Calculated properties

PBEsol gives MgGaAlO$_4$ (Imma) ((001) plane strained biaxially by +1.5%) a directionally averaged hole effective mass (harmonic mean) of 1.553 m_e, a strain energy per atom of 2.790 meV/atom and an average in-plane stress (tensile positive) of 3.182 GPa.

r2SCAN gives Ga4Al2P5As (Pmm2) a directionally averaged hole effective mass (harmonic mean) of 0.260 m_e.

PBE predicts that a 2D form of PbSnO$_2$ (in-plane uniaxial ε = +0.5%, ⊥ shortest lattice translation) (remark: doubtful) has a directionally averaged hole effective mass (harmonic mean) of 3.871 m_e.

PBE predicts that LaYAl2O6 (I-42m) (-3% biaxial strain in the (001) plane, other dimensions held) (remark: doubtful) has a directionally averaged hole effective mass (harmonic mean) of 0.980 m_e.

revPBE+D3(BJ) predicts that Zn₄SSeTe₂ (Pm) has a directionally averaged hole effective mass (harmonic mean) of 0.217 m_e.

PBE+U gives ScCuTe$_2$ (P3m1) a directionally averaged hole effective mass (harmonic mean) of 0.208 m_e.

LDA predicts that ZrTiO$_4$ (Cmmm) ((001) plane strained biaxially by -0.5%) has a directionally averaged hole effective mass (harmonic mean) of 1.814 m_e.

LDA gives InAl$_3$O$_6$ (R3) a directionally averaged hole effective mass (harmonic mean) of 2.224 m_e.